DFT results

r²SCAN gives Cd2NbSbO7 (Imma, #74) a total magnetic moment per atom of 0.0 Bohr magnetons per atom.
r²SCAN gives LuV18Te23Se10S3 (Pm) a total magnetic moment per atom of 0.5 Bohr magnetons per atom.
HSE06 predicts that Al3H4F5 (C2/c) has a total magnetic moment per atom of 0.0 Bohr magnetons per atom.
r2SCAN+rVV10 predicts that Bi8As16O35 (P1, #1) has a total magnetic moment per atom of 0.0 Bohr magnetons per atom.
r²SCAN predicts that the Ti-Ir compound Ti2Ir3 (I4/mmm, #139) has a total magnetic moment per atom of 0.0 Bohr magnetons per atom.
r²SCAN predicts that Mg3CdIn5Ga3S16 (P1, #1) has a total magnetic moment per atom of 0.0 Bohr magnetons per atom.
r²SCAN gives Mg2MnFe2H10 (magnesium manganese iron hydride) (P1, #1) a total magnetic moment per atom of 0.0 Bohr magnetons per atom.
r²SCAN predicts that BeSc2SiO6 (P21/c, #14) has a total magnetic moment per atom of 0.0 Bohr magnetons per atom.
HSE06 predicts that Ba3OSe2 (P4/nmm, #129) has a total magnetic moment per atom of 0.0 Bohr magnetons per atom.
r²SCAN gives indium monoxide (I4/mmm, #139) a total magnetic moment per atom of 0.0 Bohr magnetons per atom.
r²SCAN predicts that La4MgSi4 (lanthanum magnesium silicide) (Pnma, #62) has a total magnetic moment per atom of 0.0 Bohr magnetons per atom.
PBEsol predicts that Rb2CuVTe2Se2 (C2/c) has a total magnetic moment per atom of 0.0 Bohr magnetons per atom.
r²SCAN gives CuGe7V8O32 (Cm, #8) a total magnetic moment per atom of 0.0 Bohr magnetons per atom.
r2SCAN+rVV10 gives Nb2NSe2 (P63mc, #186) a total magnetic moment per atom of 0.0 Bohr magnetons per atom.
r²SCAN predicts that Sc3CO2 (Cmcm, #63) has a total magnetic moment per atom of 0.0 Bohr magnetons per atom.
r²SCAN gives Ga4V7O16 (gallium vanadium oxide) (R-3m, #166) (remark: the magnetic order is undecided) a total magnetic moment per atom of 0.0 Bohr magnetons per atom.
r²SCAN predicts that CaMg4O5 (calcium magnesium oxide) (I4/m, #87) has a total magnetic moment per atom of 0.0 Bohr magnetons per atom.
r²SCAN gives TaWN2 (P-6m2) a total magnetic moment per atom of 0.0 Bohr magnetons per atom.
r2SCANh gives Ti4Sn15IrO39F (P1, #1) a total magnetic moment per atom of 0.0 Bohr magnetons per atom.
r²SCAN gives the Ba-Pt-Cu compound Ba2PtCu2 (Immm, #71) a total magnetic moment per atom of 0.0 Bohr magnetons per atom.
PBEsol predicts that LiBa4B3N6 (Im-3m, #229) has a total magnetic moment per atom of 0.0 Bohr magnetons per atom.
r2SCAN+U gives molybdic oxide (Pa-3, #205) a total magnetic moment per atom of 0.0 Bohr magnetons per atom.
r²SCAN predicts that zirconium thallium carbide MAX phase has a total magnetic moment per atom of 0.0 Bohr magnetons per atom.
HSE06 gives magnesium tantalate (I41/amd, #141) a total magnetic moment per atom of 0.0 Bohr magnetons per atom.
r2SCAN+rVV10 predicts that GaAl3Ge4As4O24 (Cmm2, #35) has a total magnetic moment per atom of 0.0 Bohr magnetons per atom.
HSE06 gives CsNb3O8 (cesium niobium oxide) (P21/m, #11) a total magnetic moment per atom of 0.0 Bohr magnetons per atom.
vdW-DF3-opt2 predicts that 3R-tungsten disulphide (R3m, #160) has a total magnetic moment per atom of 0.0 Bohr magnetons per atom.
r²SCAN gives NaMnAs (P4/nmm) a total magnetic moment per atom of 0.0 Bohr magnetons per atom.
r²SCAN predicts that TaReSi4 (tantalum rhenium silicide) (P6422, #181) has a total magnetic moment per atom of 0.0 Bohr magnetons per atom.
r²SCAN gives the V-W-Pb compound VW4Pb (P4/nmm, #129) a total magnetic moment per atom of 0.0 Bohr magnetons per atom.
r2SCANh predicts that Sr3Bi3O7 (strontium bismuth oxide) (P21/m, #11) has a total magnetic moment per atom of 0.0 Bohr magnetons per atom.
r²SCAN gives WMoB2 (tungsten molybdenum boride) (Pmc21, #26) a total magnetic moment per atom of 0.0 Bohr magnetons per atom.